Calculated properties

## gas-phase dissociative electron attachment e⁻ + GaCpMe2 → GaMe2 + Cp⁻
ωB97M-V//ωB97X-D3(BJ) results
remark: not checked against measurements
thermochemical threshold energy at 0 K: 1.13 eV

## SiH4 adsorbed on β-Si3N4(0001) with 6.0 Cl and 6.0 NH per nm², coverage 0.67 per nm², intact
r2SCAN+rVV10 results
remark: not checked against measurements
adsorption energy (negative if bound): -0.14 eV

## (101)-oriented α-cristobalite SiO2 with a single-silanol surface concentration of 4.9 × 10¹⁴ cm⁻², surface Si atom (bonded to 3 O, and to Si of the adsorbate; 1.7 Å below the adsorbate-free surface's top heavy atom) beside reacted SiF2 (turned into F2HOSi (with OH from the slab, on Si)), 0.61 nm⁻² coverage
r2SCAN on r2SCAN+rVV10 geometries results
remark: other products may be lower
Bader charge of Si (ground state): 2.60 e
Bader charge of Si (with the core hole, counting its charge): 2.20 e

## reaction MoCpCl* → MoCl* + (Cp)* on Mo(110)
RPBE//rev-vdW-DF2 results
remark: this method puts whole depositions too far uphill
reaction energy (each species adsorbed separately): 0.21 eV

## α-Ge, C interstitial defect
r2SCAN meta-GGA results
remark: the spin is unsure; a lower state may be missing
unpaired electrons (charge +1): 1
unpaired electrons (charge 0): 0.0
unpaired electrons (charge -1): 1
local moment on the C atom (charge +1, in its PAW sphere): 0.38 μB
local moment on the C atom (charge -1, in its PAW sphere): 0.36 μB

## near-interfacial V_O in model 2 of an amorphous SiO2/InGaZnO4 bilayer, both layers amorphous, 1.8 Å into the amorphous SiO2 from interface 1, total charge 0, reaction: Si-Si + NH3 → Si-NH2 + H-Si
r2SCAN+rVV10 results
remark: one path at one site in one model; may include a change elsewhere in the stack; not checked against measurements
energy of the initial state relative to the neutral site alone and NH3 in the gas: -0.39 eV
energy of the final state relative to the neutral site alone and NH3 in the gas: -2.54 eV

## an isolated pair of neutral P and As atoms, lowest electronic state found, relative to the separate atoms
scalar-relativistic r2SCAN results
remark: not checked against measurements
interaction energy (1.1 Å apart): 52.67 eV
interaction energy (1.2 Å apart): 33.26 eV
interaction energy (1.3 Å apart): 19.72 eV
interaction energy (1.4 Å apart): 10.42 eV
interaction energy (1.5 Å apart): 4.228 eV
interaction energy (1.6 Å apart): 0.254 eV

## amorphous InGaZnO4 generated with a cooling rate of 270 K/ps, Zn atom (bonded to 4 O; 3.73 Å from the defect) at an O vacancy holding one H (charge +1; as H on metal; the missing O was bonded to 2 In and 2 Ga; nearest metals Ga at 1.9 Å, In at 2.2 Å, Ga at 2.6 Å, In at 2.8 Å and In at 3.5 Å)
r2SCAN meta-GGA results
remark: such values missed their lab check; a learned potential made the glass; the sign means little, as η is near 1
quadrupole coupling C_Q of ⁶⁷Zn: -13.0 MHz
field-gradient asymmetry η: 1

## OH adsorbed on bare α-Al2O3(0001), coverage 0.73 per nm², intact
RPBE-D3//r2SCAN+rVV10 results
remark: not checked against measurements
adsorption energy (negative if bound): -2.20 eV

## FeSi-type RuSi (P2_13), Ti interstitial defect
DD-RSH-CAM results
remark: a lower state may be missing; a further charge may be stable; this method missed its lab check
lowest stable charge: 0.00 e

## the gas-phase reaction MoCl4 → MoCl3 + Cl
PBE0-D3(BJ) results
reaction enthalpy at 298 K: 333.4 kJ/mol
reaction entropy at 298 K and 1 bar: 137 J/(mol K)

## a-InGaZnO (In:Ga:Zn = 1:3:2), O atom (of those within 4 Å) whose 1s level changes most at an O vacancy (charge +2)
LAK ΔSCF on r2SCAN geometries results
remark: not checked against measurements; a learned potential made the glass; some sites include a lasting rearrangement of the glass
scatter (1σ) of the core-level O 1s binding-energy shift (over 19 sites): 0.48 eV